First-principles data

formula & space group & theory & result \\
\hline
TaNi6Ga & P-6m2 & PET-OMat-S (machine-learned potential) & volume 11.9 Å³/atom \\
SrAg2GaGe & I4mm & DFT (PBEsol) & compression modulus 70 GPa \\
Sr2AgMg & Amm2 & DFT (PBEsol) & cell length a 4.669 Å; b-axis lattice constant 4.711 Å; lattice parameter c 12.30 Å; crystal density 3.773 g/cm³; average nearest-neighbor distance 3.130 Å \\
CoAlSb & F-43m & optPBE-vdW & ΔH_f -0.26 eV/atom \\